Computed values

Calculations on substitutional B on the C site (B_C) in hexagonal Si2GeC [P63mc, No. 186] (site fraction 1/8) with r2SCAN yield a substitutional energy of -1.35 eV.
With LDA, we obtain for the (001) face of B31 MnP (11.7 Å slab) a net magnetic moment μ of 0.88 μB/atom.
With PBE, we obtain for the (11-20) surface of NaBiS2 [R-3m] (8.0 Å film) an electron affinity of 2.90 eV.
Calculations on substitutional Hf on the Nb site (Hf_Nb) in orthorhombic TaNbO5 [Immm, No. 71] (site fraction 1/4) with optB88-vdW (remark: doubtful) yield a M_tot per cell of 0.001 μB and a maximum site-projected spin moment of 0.000 μB.
With PET-OMat-S (machine-learned potential), we obtain for monoclinic Al3InP2As2 [Pm, No. 6] an isotropic shear modulus μ (Hill approximation) of 38.80 GPa, an E_Hill of 97.99 GPa and an energy relative to the composition-weighted average of In2PAs and Al2PAs in their Pmn21 forms of 9.168 meV atom⁻¹.
Calculations on the (11-20) face of trigonal GaAlAsSb [P3m1, No. 156] (8.3 Å slab) with LAK (remark: doubtful: it includes the strain energy of another functional's geometry) yield a surface energy γ of 0.55 J/m2.
With PBE, we obtain for the (010) face of orthorhombic FeCoNi [Imm2, No. 44] (3.5 Å slab) (remark: doubtful: it includes the strain energy of another functional's geometry) a surface energy γ of 2.80 J/m2.
With vdW-DF-cx, we obtain for the (110) face of zincblende SiGe [F-43m, No. 216] (film thickness: 3.9 Å, termination: H) an electron affinity of 2.74 eV.
Calculations on Hf4Co7Ge6 [Im-3m] with PBEsol yield a unit cell dimension a of 7.747 Å.
Calculations on the (010) face of orthorhombic In2GaAs2Sb [Imm2, No. 44] (19.6 Å slab) with PBEsol yield an IP of 4.60 eV.
Calculations on a two-dimensional crystal of yellow TlI (4 ML) with rev-vdW-DF2 yield an IP of 5.24 eV. In the lab, TlI (Cmcm) shows an ionisation energy of 5.6 eV (photoelectric emission).
Calculations on Pt substituting for Cu in CuBiOTe [P4/nmm] (1 in 8) with PBEsol yield a near-Fermi-level density of states (DOS, window half-width ≈ 0.4 eV) of 0.184 states/eV per atom.